When Mg₂Ir₃Sn (P3̄m1, #164) is calculated with r²SCAN, the absorption cross section per unit volume of a small sphere in water from 400 to 700 nm is 18 μm²/μm³ and the absorption cross section per unit volume of a small sphere in water from 700 to 1350 nm is 7.5 μm²/μm³. We ran r²SCAN+rVV10 on Ga₂GeSe₆ (C2/c, #15) and found that its ⟨V_Bader⟩(Ga) is 14.7 Å^3, its ⟨V_Bader⟩(Ge) is 16.4 Å^3 and its ⟨V_Bader⟩(Se) is 34.6 Å^3. We ran r²SCAN on Mg₄Pt₄Si₃ (C2/c, #15) and found that its ħω_p is 2.85 eV, its rms electron group velocity at E_F is 5.13 ×10⁵ m/s, its bulk resistivity × electron mean free path is 33.7 ×10⁻¹⁶ Ω m², its lowest Drude plasma frequency is 2.29 eV, its largest intraband plasma frequency is 3.68 eV and its ρλ product along the best axis is 21.4 ×10⁻¹⁶ Ω m². When Pb₂OF₂ (P4₂/nmc, #137) is calculated with r²SCAN shifted to the HSE06 gap, the ordinary refractive index at 589 nm is 2.06 and the index of refraction along c at a wavelength of 589 nm is 2.08. When CsK₂MnCl₅ (I4/mcm, #140) is calculated with r²SCAN+U+rVV10, the electron effective mass m* is 41.00 m₀. When Bi2SnSe4 (R-3m) is calculated with HSE, the calculated bandgap energy is 0.74 eV. We ran r²SCAN+rVV10 on Y2BiAs (P63/mmc) and found that its L* is 67, its a* value is 1, its CIE b* is -6 and its CIE 1976 a,b chroma is 6. When IrCuZn₂ (I4/mmm, #139) is calculated with r²SCAN, the DOS at E_F is 0.26 per eV per atom. When RbGdZnTe3 (Cmcm) is calculated with r²SCAN+rVV10, the stiffness matrix element C44 is 3.3 GPa, the stiffness matrix element C55 is 18.9 GPa and the stiffness matrix element C66 is 16.8 GPa. We ran r²SCAN on Pa₃Ru₂RhGa₃ (P6̄2m, #189) and found that its nearest-neighbour Rh–Ga distance is 2.59 angstrom, its nearest-neighbour Ru–Ga distance is 2.73 angstrom and its nearest-neighbour Pa–Ru distance is 2.88 angstrom. When BaCuBi (P6₃/mmc, #194) is calculated with r²SCAN+rVV10, the G is 30.0 GPa, the Young modulus is 73.7 GPa, the Poisson ratio is 0.23, the crystal density is 7.50 g/cc, the bulk modulus is 44.2 GPa and the A^U is 0.15. We ran r²SCAN on Zr₈Sn₄CN₃ (P3̄m1, #164) and found that its unscreened intraband plasma energy is 4.88 eV, its minimum Drude plasma frequency over polarization directions is 2.28 eV, its solar absorptance of an opaque sample is 41 %, its daylight transmission at 10 nm thickness is 23 % and its average interband contribution to Im(ε) in the 800–2500 nm range is 31. When Tl₂NiCl₂F₂ (C2/m, #12) is calculated with r²SCAN+U+rVV10, the atomic volume is 20.9 Å³ per atom. When YCo₃Al₂ (P6/mmm, #191) is calculated with r²SCAN, the reflectance at 450 nm is 48 %, the reflectance at 550 nm is 53 %, the reflectance at 633 nm is 55 % and the reflectance at 650 nm is 55 %. We ran r²SCAN on CaLa₉Sn₂ (P4/mmm, #123) and found that its volume dependence of the magnetic moment, ∂ln m/∂ln V is 5.34 and its bulk modulus is 31.6 GPa. We ran r²SCAN+rVV10 on Sr₂CaPt (Cmcm, #63) and found that its heat of formation is -0.53 eV per atom.